Calculated properties

1. amorphous InZnO_x (In/Zn = 1/3), O atom (neighbours Zn at 1.87 Å (which has 3 O), Zn at 2.02 Å (4 O), Zn at 2.08 Å (4 O), In at 2.26 Å (5 O); 1.49 Å from the defect) at an O vacancy (charge +2; the missing O was bonded to 1 In and 3 Zn; nearest metals Zn at 2.1 Å, Zn at 2.1 Å, In at 2.5 Å, Zn at 2.8 Å and In at 3.3 Å), spectrum broadened by 1 eV, photon energies calibrated using the experimental ZnO peak: LAK with a full core hole on r²SCAN geometries (remark: not checked against measurements; a learned potential made the glass) O K-edge absorption cross section at the 1st of 4 peaks 1.34 Mb, peak absorption cross section at the oxygen K edge (2nd peak out of 4) 0.70 Mb, O K-edge XANES peak cross-section (peak 3 of 4) 0.44 Mb, σ$_{peak}$ (O K-edge, peak 4 of 4) 0.47 Mb
2. gas-phase ion-pair formation e⁻ + YCl3(PMe3) → YCl2(PMe3)⁺ + Cl⁻ + e⁻: B2GP-PLYP-D3(BJ)//ωB97X-D3(BJ) (remark: not checked against measurements) thermodynamic threshold (T = 0 K) 7.49 eV
3. hydrogenated amorphous silicon, with 10% H (modelled as H12Si108), reaction Si-H + CH3OH → Si-OCH3 + H2 of one molecule with one Si-H bond, lowest found in a search over such bonds: r²SCAN on r²SCAN+rVV10 geometries (remark: the same calculation in r2SCAN+rVV10 missed its lab check on reaction energies; a learned potential made the glass; some cells of the glass have a lower form) reaction energy (relative to the gas-phase molecule and pristine glass, by-product in the gas phase, negative if exothermic) -0.52 eV
4. the gas-phase ligand exchange MoHF5 + BH3 → MoH2F4 + BH2F: PW6B95-D3(BJ)//ωB97X-D3(BJ) (remark: not checked against measurements; a species has a lower, rearranged form) 298 K reaction enthalpy -99.9 kJ mol⁻¹
5. the reaction CH3C(CH)(CH3)NH2* + O* → CH3C(C)(CH3)NH2* + OH* on W(110): harmonic transition-state theory on rev-vdW-DF2 (remark: this method missed its lab check on barriers) log10 k$_{fwd}$ (s⁻¹ per site, unit coverages) at 200 °C -0.1, log10 k$_{fwd}$ (s⁻¹ per site, unit coverages) at 300 °C 2.3, log10 k$_{fwd}$ (s⁻¹ per site, unit coverages) at 400 °C 3.9, log10 of the reverse reaction rate per site in s⁻¹ at unit coverages and 300 °C 7.2
6. clean Mo(110), band of the Pt-C stretch of CH3 bonded to Pt (mixed with the Pt-C stretch of CH3 bonded to two Mo and Pt; one mode per cell) at the reacting site after the step Pt(MeCp)Me3 → Pt(MeCp)Me2* + Me*, 1.1 nm² surface cell: r²SCAN+rVV10 (remark: other bonds also changed, which the equation doesn't show; the product may have lower forms) avg. bond length (stretching bonds) 2.112 Å, bond-projected interatomic force constant in Cartesian coordinates 7.6 eV/Å², relative weight of the specified vibration in the band 65 %
7. hydroxylated tetragonal SrTiO$_3$(001) (SrO termination, reconstructed) with Sr-Sr bridging OH and lattice OH, after adsorbing 1.7 HCl per nm², reaction HCl(g) → HCl(surface, split or whole), 1.21 nm² supercell: RPA@PBEsol//r²SCAN+rVV10 (remark: not checked against measurements; a rebuilt layer, which a real surface needn't reach) average ΔE of reaction over the coverage range from zero to the present coverage -1.93 eV
8. Sn(NMe2)4 adsorbed on amorphous HfO2 with 6.7 F per nm², non-dissociative adsorption, θ = 0.84 nm⁻²: ωB97M-V//r²SCAN+rVV10 (remark: not checked against measurements; one small patch, and a learned potential made the glass; the surface is metastable, as it has a lower form) electronic adsorption energy ΔE$_{ads}$, exothermic negative -3.03 eV
9. amorphous multicomponent oxide with In, Ga and Zn cations in a mole ratio of 4:1:1, O atom (bonded to 3 In; 3.83 Å from the defect) at an O vacancy (charge +2; the missing O was bonded to 3 In; nearest metals In at 2.3 Å, In at 2.4 Å, In at 2.8 Å, In at 3.6 Å and In at 3.6 Å): LAK on r²SCAN geometries (remark: such values missed their lab check; a learned potential made the glass; includes a lasting rearrangement of the glass) electric quadrupole coupling constant C_Q of the O-17 nucleus 5.36 MHz
10. triclinic ordered GeSe$_{0.75}$S$_{0.25}$ (space group P$\bar{1}$, No. 2), W interstitial (W$_{i}$), alloy with an ordered atomic arrangement: hybrid DFT (HSE06) (remark: a lower state may be missing; a charge may not be stable; unreliable, as a larger cell changes the relaxation energy greatly; this method missed its lab check on levels) reorganisation energy λ for electron capture by a centre of charge +1 0.24 eV, mean phonon energy ħω for electron capture at q = +1 30 meV
11. amorphous InGaO_x (In/Ga = 1/1), Ga atom (bonded to 4 O; 2.71 Å from the defect) at an O vacancy holding one H (charge -1; as H on metal; the missing O was bonded to 3 In and 1 Ga; nearest metals In at 1.6 Å, Ga at 1.7 Å, In at 2.4 Å, In at 2.4 Å and Ga at 3.6 Å): HSE06 on r²SCAN geometries (remark: such values missed their lab check; a learned potential made the glass; metals trap two of the electrons, and in HSE06 such forms are almost never as stable as charge +1) C_Q(⁷¹Ga) 17.0 MHz
12. (101)-oriented α-cristobalite SiO$_2$ with a single-silanol surface concentration of 4.9 × 10¹⁴ cm⁻², O atom (in C4H12NO3Si; bonded to 2 O; accepting an H bond from O) of the adsorbed product of the step O-SiH2(NHtBu)* + O3 → O-SiH(NHtBu)(OOOH)* (earlier: SiH2(NHtBu)2 binds at O-H and loses NHtBu as tBuNH2), adsorbate coverage of 0.61 per nm²: r²SCAN ΔSCF on r²SCAN+rVV10 geometries (remark: not checked against measurements; the product may have lower forms) initial-state part of the O 1s shift (relative to O bonded to 2 O in gaseous O3) -4.28 eV
13. amorphous In-Ga-Zn oxide (In:Ga:Zn = 1:4:1), Ga atom (bonded to 5 O at 1.85 to 1.97 Å), defect-free, quenched sample 8: r²SCAN with semicore states (remark: such values missed their lab check; a learned potential made the glass) C_Q(⁷¹Ga) 21.4 MHz
14. the gas-phase protolysis Ru(C2H5)Cp(CO)2 + CH3CH2OH → Ru(CH3CH2O)(C2H5)(CO)2 + CpH: r²SCAN-D4//ωB97X-D3(BJ) (remark: the same calculation in ωB97M-V missed its lab check on transition metals' reaction enthalpies) 298 K reaction enthalpy 139.0 kJ mol⁻¹
15. monoclinic ZrO2 (space group P21/c), F on O's site next to Y on Zr's site, charge 0, on the O site with 3 Zr at 2.05 to 2.16 Å: DFT (r2SCAN) (remark: such values missed their lab check) defect-induced change in the 1s binding energy of one oxygen atom 2.2 Å from the center of the defect (initial-state model, relative to the perfect crystal) -0.08 eV, O 1s ΔBE (initial state, defective minus perfect crystal, 2-atom average at 2.3 Å from the defect center) -0.25 eV, defect-induced change in the 1s binding energy of one oxygen atom 2.7 Å from the center of the defect (initial-state model, relative to the perfect crystal) -0.25 eV, defect-induced change in the 1s binding energy of one oxygen atom 2.9 Å from the center of the defect (initial-state model, relative to the perfect crystal) -0.19 eV, defect-induced change in the 1s binding energy of one oxygen atom 3.1 Å from the center of the defect (initial-state model, relative to the perfect crystal) 0.06 eV, defect-induced change in the 1s binding energy of one oxygen atom 3.3 Å from the center of the defect (initial-state model, relative to the perfect crystal) 0.07 eV
16. bond cleavage in H$_2$O$_2$* to yield OOH* and H* on Rh(111) with an acetylacetonate adlayer of 1.9 ligands nm⁻², 1.57 nm² cell, acac: acetylacetonate: rev-vdW-DF2 (remark: this method missed its lab check on clean surfaces' barriers; an adsorbed state may be short-lived; only an estimate, as no saddle converged; a reactant or product has no intact minimum; further bonds break past the saddle) activation energy from the adsorbed reactant 0.55 eV
17. SiH(CH$_3$)$_3$ + CF$_3$ → Si(CH$_3$)$_3$ + CHF$_3$ TS (abstraction, gas phase), doublet PES: ωB97X-D3(BJ) imaginary frequency ν‡ (absolute value) 996 1/cm, Hirshfeld fragment charge (first reactant) 0.10 e, N$_α$ − N$_β$ on the first reactant fragment 0.40
18. hexagonal Re (space group P6$_3$/mmc, No. 194), substitutional Zn (ZnRe): PBEsol on r²SCAN geometries (remark: not checked against measurements) heat of solution of Zn from bulk zinc 0.80 eV
19. gas-phase formation of ZrCl$_2$I$_2$ and HCl from ZrCl$_3$I and HI by protonolysis: PBE0-D3(BJ)//ωB97X-D3(BJ) (remark: the same calculation in ωB97M-V missed its lab check on transition metals' reaction enthalpies) 298 K reaction enthalpy 10.1 kJ mol⁻¹
20. Pt(111)/wz-Al$_{0.67}$Sc$_{0.33}$N(0001)/Pt(111) heterostructure under short-circuit conditions, 8 cation planes thick, ordered alloy with zigzag chains of the rarer cation, fcc Pt strained to fit the film, abrupt single-domain model, polarized from bottom to top, with one added H atom in the layer of cation plane 6 from the bottom, one per 55 Å², neutral cell: PBEsol with a finer k-mesh on r²SCAN+rVV10 geometries (remark: not checked against measurements) incorporation energy of the added H relative to H$_2$ at 0 K, uncorrected 0.30 eV
21. one Se atom on free-standing monolayer 1H-WSe2 with two Se vacancies, one in each face and as close as they can be: rev-vdW-DF2 on r²SCAN+rVV10 geometries (remark: r2SCAN+rVV10 missed the one such barrier measured; bonds of the sheet break open; changing places with one of the sheet's atoms may be far easier; partly strain, at r2SCAN+rVV10's lattice constant) energy at the translocation transition state referenced to the gas-phase atom -2.18 eV, energy relative to an adatom on the pristine sheet, at the transition state for passing through -0.74 eV
22. zinc-blende ZnTe, K interstitial (K$_{i}$), dopant-favourable growth limit, μ_K − μ_K(elemental) = -1.5 eV: r²SCAN+rVV10 with HSE06 band edges (remark: a lower state may be missing; not checked against measurements) formation energy (charge +1, Fermi level at VBM) 1.12 eV, formation energy with the Fermi level at midgap 2.29 eV
23. alpha-AlF$_3$(11$\bar{2}$0), ligand transfer F* + SiCl4 → Cl* + SiFCl3, which hands Cl to a top Al atom (originally bonded to 5 F), 1.39 nm² supercell: HSE06-D3(BJ)//r²SCAN+rVV10 (remark: not checked against measurements) E$_{ads}$ before reaction (negative = bound) -0.69 eV, reaction energy from the separated reactants to the separated products -0.25 eV, ΔE$_{rxn}$ (separated reactants → adsorbed products, before desorption) -0.78 eV, desorption energy of the volatile product 0.53 eV
24. the gas-phase dissociative ionization e⁻ + BMe2(NC4H8) → BMe(NC4H8)⁺ + CH3 + 2 e⁻, ligand: pyrrolidino: CCSD(T)//ωB97X-D3(BJ) (remark: not checked against measurements) thermodynamic threshold (T = 0 K) 9.91 eV
25. zinc-blende ZnS (space group F$\bar{4}$3m, No. 216), Ti on the Zn site (TiZn), ground-state structure at each charge state q: DD-r²SCAN (remark: not checked against measurements) (+2/+1) level relative to the valence band maximum 0.80 eV, ∂(ε(+2/+1) − E$_{VBM}$)/∂P -28 meV/GPa, ∂(E$_{CBM}$ − ε(+2/+1))/∂P 90 meV/GPa
26. amorphous In-Ga-Zn oxide (In:Ga:Zn = 1:2:1), Ga atom (bonded to 5 O; to 4 O without the defect; 2.43 Å from the defect) at interstitial H (charge +1; as a hydroxyl; nearest metals Ga at 2.4 Å, Ga at 2.4 Å, Zn at 2.6 Å, Zn at 2.7 Å and In at 2.8 Å): DFT (r2SCAN) (remark: such values missed their lab check; a learned potential made the glass) C_Q(⁷¹Ga) 19.8 MHz, EFG asymmetry parameter η 0.63
27. zinc-blende GaAs (space group F-43m), interstitial W, charge +2, spin 1, about C3v symmetry, nucleus: Ga with 4 As at 2.40 to 2.55 Å and 1 W at 2.56 Å, 2.56 Å from the atom with the most spin: hybrid DFT (HSE06) spin-up minus spin-down electron count in the atom's Voronoi cell 0.003 electrons, N$_s$↑ − N$_s$↓ in the atom's PAW sphere -0.007 electrons, integrated p spin density inside the atomic PAW sphere -0.012 electrons, N$_d$↑ − N$_d$↓ in the atom's PAW sphere 0.004 electrons
28. CH$_3$NHCH$_2$CH$_2$N(CH$_3$)CH$_3$* → CH$_3$N(CH$_3$)CH$_2$CH$_2$NCH$_3$* + H* on the Al-terminated NiAl(100) surface: rev-vdW-DF2 (remark: this method missed its lab check) activation energy from the adsorbed reactant 0.71 eV, transition-state level on the energy profile, with the gas-phase reactant as zero -1.38 eV
29. Pt2Si (space group I4/mmm), free-standing 0.7 nm thick (001) film, 5 atomic layers, both faces Si-terminated, 300 K, current along [110]: DFT (r2SCAN) (remark: not checked against measurements) Sharvin conductance per unit width with E$_F$ shifted by -0.2 eV 5.76 G₀/nm, Sharvin conductance per unit width with E$_F$ shifted by -0.1 eV 6.01 G₀/nm, Sharvin conductance per unit width with E$_F$ shifted by +0.1 eV 6.07 G₀/nm, Sharvin conductance per unit width with E$_F$ shifted by +0.2 eV 6.06 G₀/nm
30. first transition state for wet F⁻ etching of the Si-N bond in SiF$_3$-NHSiH$_3$, a cluster model of Si3N4, in water, 4 further explicit waters, etchant at 1 mol/L, associative path; at this point: Si-F forms: B3LYP-D4/C-PCM r(Si–N_leaving) 1.660 Å, imaginary frequency (absolute value) 31 1/cm, Si-F distance (forming bond) 3.212 Å, attack angle relative to the bond to the leaving group 61 degrees
31. β-Si3N4 (space group P63/m), Ge on Si's site next to Si on N's site, charge +2, spin 1/2, on the N site with 3 Si at a mean 1.74 Å, about Cs symmetry, nucleus: Si with 4 N at 1.73 to 1.74 Å, 4.81 Å from the atom with the most spin, mean of 2 alike: hybrid DFT (HSE06) (remark: the isotropic part lacks core polarization) weakest principal silicon-29 hyperfine coupling -13.6 MHz, intermediate-magnitude principal value of the ²⁹Si hyperfine tensor -13.8 MHz, ²⁹Si principal hyperfine coupling constant of largest magnitude -17.7 MHz
32. Pb adatom on free-standing single-layer 1H-MoS$_2$ with a 21.8° tilt boundary of 5- and 7-fold rings containing Mo-Mo bonds: rev-vdW-DF2 on r²SCAN+rVV10 geometries (remark: the same calculation in r2SCAN+rVV10 missed its lab check) −ΔE$_{ads}$ at the most stable site, relative to the free atom 3.35 eV, energy of the transition state for crossing the sheet, with the free atom as zero 1.09 eV, ΔE at the most stable site, relative to an adatom on the defect-free sheet -2.19 eV, transition-state energy for passing through the sheet, relative to an adatom on the pristine sheet 2.26 eV